Calculated properties

Calculations on a substitutional Hg impurity at the Si site in beta-Si₃N₄ (charge -1, spin 1/2, about Cs symmetry, nucleus: N with 2 Si at 1.65 to 1.66 Å and 1 Hg at 2.07 Å, 3.39 Å from the atom with the most spin, mean of 2 alike) with r2SCAN on HSE06 geometries yield a ¹⁴N nuclear quadrupole coupling constant of -1.57 MHz and a net spin within the atom's Voronoi cell of 0.066 electrons. With r2SCAN on HSE06 geometries, we obtain for a substitutional Si impurity at the B site next to a N-site vacancy in hexagonal BN (at the measured lattice, charge -1, spin 1/2, about C2 symmetry, nucleus: N with 3 B at 1.40 to 1.44 Å, 2.76 Å from the atom with the most spin, mean of 2 alike) a ¹⁴N nuclear quadrupole coupling constant of 0.65 MHz and a net spin within the atom's Voronoi cell of 0.020 electrons. Calculations on a substitutional Ge impurity at the Al site next to a substitutional Zr impurity at the Al site in AlN (charge +1, spin 1/2, about Cs symmetry, nucleus: N with 1 Ge at 1.89 Å and 3 Al at 1.91 to 1.93 Å, 5.02 Å from the atom with the most spin) with r2SCAN on HSE06 geometries (remark: this charge is never the stable one) yield a ¹⁴N nuclear quadrupole coupling constant of 1.80 MHz and a net spin within the atom's Voronoi cell of 0.011 electrons. With r2SCAN on HSE06 geometries, we obtain for Be on Ga's site next to Be on Ga's site in wurtzite GaN (P63mc) (charge -1, spin 1/2, about Cs symmetry, nucleus: N with 4 Ga at 1.94 to 1.96 Å, 3.0 Å from the atom with the most spin, mean of 2 alike) a ¹⁴N nuclear quadrupole coupling constant of -0.12 MHz and a net spin within the atom's Voronoi cell of 0.034 electrons.